Computed values

(103)[010] symmetric tilt grain boundary in C11b MoSi2, pulled along its normal at 0 K with the lateral lattice held, 36-site bicrystal 3.2 Å across at its narrowest with boundaries 12 Å apart, 450 eV cutoff; DFT-PBEsol (remark: not checked against measurements; usually a few % past an instability); theoretical tensile strength (peak normal stress): 34.3 GPa
AlTi (#123), L10 structure, in tension along [101], other stresses relaxed; RPBE (remark: the same calculation in r2SCAN missed its lab check); ideal tensile strength (first maximum of the true stress): 12.0 GPa
Al2Pt (#225), fluorite-type structure, under a constant hydrostatic pressure of 4 GPa, in tension along [111], other stresses relaxed, stress and strain counted from the hydrostatic state; DFT (r2SCAN) (remark: not checked against measurements; in r2SCAN an instability sets in before the peak); ideal tensile strength (first maximum of the true stress): 22.1 GPa; engineering strain corresponding to the ideal tensile strength: 33.8 %
ZrN (#225), under a constant hydrostatic pressure of 4 GPa, in tension along [111], other stresses relaxed, stress and strain counted from the hydrostatic state; RPBE (remark: not checked against measurements; in r2SCAN an instability sets in before the peak); ideal tensile strength (first maximum of the true stress): 88.1 GPa; engineering strain corresponding to the ideal tensile strength: 42.5 %
Mo (Im-3m), ordered alloy with Bi on 1 of 16 Mo sites, neutral Mo15Bi cell of symmetry Pm-3m, in tension along [100], other stresses relaxed; DFT-PBEsol (remark: not checked against measurements; earlier instabilities weren't tested); ideal tensile strength (first maximum of the true stress): 20.9 GPa; engineering strain corresponding to the ideal tensile strength: 12.5 %; Δσ_ideal/σ_ideal(pure host): -30.7 %
Ru (P63/mmc), ordered alloy with Sb on 1 of 16 Ru sites, neutral Ru15Sb cell of symmetry P-6m2, in tension along [0001], other stresses relaxed; DFT-PBEsol (remark: not checked against measurements; earlier instabilities weren't tested; the pure host has one before its peak); ideal tensile strength (first maximum of the true stress): 35.8 GPa; engineering strain corresponding to the ideal tensile strength: 11.2 %; Δσ_ideal/σ_ideal(pure host): -25.0 %
GaAs (F-43m), ordered alloy with Sn on 1 of 8 Ga sites, neutral Ga7SnAs8 cell of symmetry F-43m, in tension along [111], other stresses relaxed; RPBE (remark: not checked against measurements; earlier instabilities weren't tested); ideal tensile strength (first maximum of the true stress): 8.13 GPa; engineering strain corresponding to the ideal tensile strength: 15 %; Δσ_ideal/σ_ideal(pure host): -15.1 %
GaSb (#216), in tension along [110], other stresses relaxed; HSE06 on r²SCAN geometries (remark: the same calculation in r2SCAN missed its lab check; a rough estimate, from a coarse k-mesh); ideal strength in tension, estimated at the strain where the r2SCAN stress peaks: 9.85 GPa
Σ51 (551)[1-10] symmetric tilt grain boundary in fcc Cu, pulled along its normal at 0 K with the lateral lattice held, 48-site bicrystal 2.5 Å across at its narrowest with boundaries 12 Å apart, 450 eV cutoff; DFT (r2SCAN) (remark: not checked against measurements; a rearranged structure's, as its atoms slid first; usually a few % past an instability); theoretical tensile strength (peak normal stress): 19.4 GPa
BAs (#216), under a constant hydrostatic tension of 2 GPa, in tension along [100], other stresses relaxed, stress and strain counted from the hydrostatic state; DFT-PBEsol (remark: not checked against measurements); ideal tensile strength (first maximum of the true stress): 48.1 GPa; engineering strain corresponding to the ideal tensile strength: 30 %
AlAs (#216), under a constant hydrostatic tension of 2 GPa, in tension along [111], other stresses relaxed, stress and strain counted from the hydrostatic state; HSE06 on r²SCAN geometries (remark: not checked against measurements); ideal strength in tension, estimated at the strain where the r2SCAN stress peaks: 12.7 GPa
ZrBaO3 (#221), cubic perovskite structure, in tension along [111], other stresses relaxed; RPBE (remark: the same calculation in r2SCAN missed its lab check; in r2SCAN an instability sets in before the peak); ideal tensile strength (first maximum of the true stress): 47.1 GPa
Al3Nb (#139), D022 structure, in tension along [001], other stresses relaxed; DFT-PBEsol (remark: the same calculation in r2SCAN missed its lab check; in r2SCAN an instability sets in before the peak); ideal tensile strength (first maximum of the true stress): 31.5 GPa
Ge (#227), ordered alloy formed by replacing 1 out of every 16 Ge atoms with Mg, neutral Ge15Mg cell of symmetry F-43m, in tension along [111], other stresses relaxed; RPBE (remark: not checked against measurements; earlier instabilities weren't tested); ideal tensile strength (first maximum of the true stress): 8.67 GPa; engineering strain corresponding to the ideal tensile strength: 17.5 %; Δσ_ideal/σ_ideal(pure host): -20.5 %
TiSi2 (#180), C40 structure, in tension along [10-10], other stresses relaxed; DFT (r2SCAN) (remark: this method missed its lab check); ideal tensile strength (first maximum of the true stress): 22.8 GPa; σ_ideal/E: 0.070
Fe (Im-3m), in tension along [110], other stresses relaxed; RPBE (remark: the same calculation in PBEsol missed its lab check; functionals differ widely for this metal; in PBEsol an instability sets in before the peak); ideal tensile strength (first maximum of the true stress): 30.4 GPa
VSi2 (#180), C40 structure, in tension along [0001], other stresses relaxed; DFT-PBEsol (remark: the same calculation in r2SCAN missed its lab check); ideal tensile strength (first maximum of the true stress): 37.8 GPa
Si3N4 (#159), α-Si3N4-type structure, in tension along [0001], other stresses relaxed; DFT-PBEsol (remark: the same calculation in r2SCAN missed its lab check); ideal tensile strength (first maximum of the true stress): 57.0 GPa